First-principles data

the reaction SiH3CH3* → SiH2CH3* + H* on Si-terminated NiSi2(111) precovered with 15.6 Ni per nm², 1.15 nm² cell by optB88-vdW//rev-vdW-DF2 (remark: the same calculation in rev-vdW-DF2 missed its lab check on clean surfaces' barriers; it binds differently on the clean surface) → energy of the transition state less that on the clean surface, both relative to the gas -1.76 eV
the reaction CH3CH(CH3)OH* → CH3C(CH3)OH* + H* on Rh(111) precovered with 1.9 (MeCp) per nm², 1.57 nm² cell by rev-vdW-DF2 (remark: this method missed its lab check on clean surfaces' barriers; it binds differently on the clean surface; the clean surface's cell may differ in width) → energy of the transition state less that on the clean surface, both relative to the gas 0.13 eV
surface step Ru(CO)5* + O* → Ru(CO)4* + CO2* on an Ru(0001) slab carrying 5.0 preadsorbed O atoms per nm², 1.59 nm² cell by r2SCAN+rVV10//rev-vdW-DF2 (remark: the same calculation in rev-vdW-DF2 missed its lab check on clean surfaces' barriers; the barrier may be far too high, as the path may not begin at the reactant's lowest pose; the clean surface was searched harder than the layer; the clean surface's cell may differ in width; the clean surface's value is doubtful) → energy of the transition state less that on the clean surface, both relative to the gas 2.51 eV
decomposition of adsorbed SiH(CH3)3 to adsorbed SiH(CH3)2 and adsorbed CH3 on Mo(110) with 10.7 preadsorbed Si atoms per nm², 1.12 nm² cell by r2SCAN+rVV10//rev-vdW-DF2 (remark: the same calculation in rev-vdW-DF2 missed its lab check on clean surfaces' barriers; the clean surface's value is doubtful; it binds differently on the clean surface) → energy of the transition state less that on the clean surface, both relative to the gas 0.56 eV